First-principles data

When tetragonal GdCoSi3 in I4mm is calculated with DFT (PBE), the net magnetization is 0.00 μB per atom.

We ran r2SCAN+D4 on α-hafnium nitride iodide and found that its net magnetization is 0.00 μB per atom.

When CsKV2S4 in I-4 is calculated with DFT (PBE), the net magnetization is 0.50 μB per atom.

When hexagonal Rb2Ni2Br3Cl3 in P63/mmc is calculated with r2SCAN+rVV10, the net magnetization is 0.00 μB per atom.

When BaFeTeO6 in C2 is calculated with r2SCAN+U (remark: the magnetic order is undecided), the net magnetization is 0.44 μB per atom.

When trigonal CsPd3Tl3Pb2 in P-3m1 is calculated with r2SCAN meta-GGA, the net magnetization is 0.00 μB per atom.

We ran DFT (PBEsol) on hexagonal PbSn3 in P-6m2 and found that its net magnetization is 0.00 μB per atom.

When monoclinic Ca2Sc5O9 in C2/m is calculated with DFT (PBE), the net magnetization is 0.00 μB per atom.

When Ca2CrO3 in Immm is calculated with r2SCAN+U, the net magnetization is 0.00 μB per atom.

We ran r2SCAN meta-GGA on rhombohedral Os4Be2Si3 in R-3m and found that its net magnetization is 0.00 μB per atom.

We ran DFT (PBE) on monoclinic Ag2NiO2 in C2/m and found that its net magnetization is 0.00 μB per atom.

When trigonal BaB2O3F2 in P321 is calculated with r2SCAN meta-GGA, the net magnetization is 0.00 μB per atom.

We ran r2SCAN meta-GGA on orthorhombic Ba13Ir2Cd4 in Immm and found that its net magnetization is 0.15 μB per atom.

We ran r2SCAN+rVV10 on monoclinic Cs2La3YCl14 in P21/m and found that its net magnetization is 0.00 μB per atom.

When tetragonal TmBi2O4Cl in P4/mmm is calculated with r2SCAN+rVV10 (remark: 4f moments left out), the net magnetization is 0.00 μB per atom.

When orthorhombic Na2CrO4 (sodium chromate(VI)) in Cmcm is calculated with r2SCAN meta-GGA, the net magnetization is 0.00 μB per atom.

We ran HSE06 hybrid DFT on rhombohedral CsK(ClO4)2 in R-3m and found that its net magnetization is 0.00 μB per atom.

When orthorhombic CrIrSi in Pnma is calculated with r2SCAN meta-GGA, the net magnetization is 0.00 μB per atom.

When Sr2CuTiO5 in P4mm is calculated with r2SCAN+U, the net magnetization is 0.00 μB per atom.

When orthorhombic RbPO3 (rubidium polyphosphate) in Cmc21 is calculated with HSE06 hybrid DFT, the net magnetization is 0.00 μB per atom.

We ran DFT (PBE) on tetragonal Hf5GaTe2 in I4/mcm and found that its net magnetization is 0.00 μB per atom.

We ran r2SCAN+rVV10 on monoclinic Bi2Si2O5 in C2 and found that its net magnetization is 0.00 μB per atom.

When tetragonal CuMnO2 in P42/mmc is calculated with r2SCAN+U, the net magnetization is 1.00 μB per atom.

We ran DFT (PBE) on SmTiO3Cl in C2/m (remark: 4f moments left out) and found that its net magnetization is 0.00 μB per atom.

When rhombohedral RbLi6Se3 in R-3m is calculated with r2SCAN meta-GGA, the net magnetization is 0.00 μB per atom.

When hexagonal MoTc4N3 in P-6m2 is calculated with r2SCAN meta-GGA, the net magnetization is 0.00 μB per atom.

When orthorhombic ScCr2AsO8 in Imm2 is calculated with r2SCAN meta-GGA, the net magnetization is 0.33 μB per atom.

When tetragonal Tl3Ge2F11 in I4/mmm is calculated with r2SCAN meta-GGA, the net magnetization is 0.00 μB per atom.

When orthorhombic TaO2I in Cmcm is calculated with r2SCAN+rVV10, the net magnetization is 0.00 μB per atom.

When tetragonal BaPd2Sb2 in P4/nmm is calculated with r2SCAN+rVV10, the net magnetization is 0.00 μB per atom.

We ran r2SCAN meta-GGA on rhombohedral Rb3AuO (rubidium auride oxide) in R-3c and found that its net magnetization is 0.00 μB per atom.

We ran DFT (PBE) on rhombohedral Tl3Ag5Te4 in R3m and found that its net magnetization is 0.00 μB per atom.